Comparing methods with experiment: density

NaCa4(BO3)3 (Ama2). Experiment gives 3.056 g/cm³ (polycrystal, X-ray density, powder X-ray diffraction). Calculations give 3.09 g/cm³ with r2SCAN meta-GGA.

Mn2Ga2S5 (P-3m1). Measurements give 3.73 g/cm³ (trigonal). Calculations give 3.72 g/cm³ with r2SCAN meta-GGA, 3.83 g/cm³ with r2SCAN+rVV10 and 3.54 g/cm³ with DFT (PBE).

K3Nd(PO4)2 (P21/m). Measurements give 3.75 g/cm³ (monoclinic, from lattice constants). Calculations give 3.74 g/cm³ with r2SCAN meta-GGA and 3.81 g/cm³ with r2SCAN+rVV10.

Pb3Sb8S15 (C2/c). In the lab it is 5.19 g/cm³ (fülöppite, calculated from cell, X-ray cell), 5.22 g/cm³ (fülöppite, single crystal) and 5.18 g/cm³ (fülöppite, calculated from X-ray cell). Calculations give 5.11 g/cm³ with r2SCAN+rVV10.

K2Fe(SO4)2·6H2O (P21/c). In the lab it is 2.169 g/cm³ (monoclinic) and 2.17 g/cm³. Calculations give 2.2 g/cm³ with r2SCAN+U.

Ag2SeO3 (P21/c). In the lab it is 5.93 g/cm³ (298 K). Calculations give 6.13 g/cm³ with HSE06 hybrid DFT, 6.75 g/cm³ with r2SCAN+rVV10 and 6.53 g/cm³ with r2SCAN meta-GGA.

whewellite (CaC2O4·H2O). Measurements give 2.22 g/cm³ (whewellite, X-ray density). Calculations give 2.28 g/cm³ with r2SCAN+rVV10.

Hf2Al3 (Fdd2). Measurements give 8.036 g/cm³ (X-ray). Calculations give 8.15 g/cm³ with r2SCAN+rVV10, 8.2 g/cm³ with DFT (PBEsol) and 8.1 g/cm³ with r2SCAN meta-GGA.

Rb2In4O7 (P-31m). In the lab it is 6.13 g/cm³ (calculated from X-ray cell) and 6.04 g/cm³ (directly measured density). Calculations give 6.13 g/cm³ with r2SCAN+rVV10 and 6.05 g/cm³ with r2SCAN meta-GGA.

G-type Pr2Si2O7. In the lab it is 4.9 g/cm³ (α, X-ray density) and 4.86 g/cm³ (type G (pseudo-orthorhombic, P21/n), powder, 293 K, pycnometer). Calculations give 4.8 g/cm³ with HSE06 hybrid DFT and 4.82 g/cm³ with r2SCAN meta-GGA.

SO3 (P21/c). In the lab it is 2.42 g/cm³ (asbestos-like form). Calculations give 2.563 g/cm³ with r2SCAN+D3(BJ), 2.62 g/cm³ with r2SCAN+rVV10 and 2.56 g/cm³ with r2SCAN+D4.

PuSi (Pnma). Measurements give 10.15 g/cm³ (orthorhombic, B27 (FeB type), calculated from lattice constants, X-ray) and 10.152 g/cm³ (X-ray). Calculations give 10.08 g/cm³ with r2SCAN meta-GGA and 10.8 g/cm³ with DFT (PBEsol).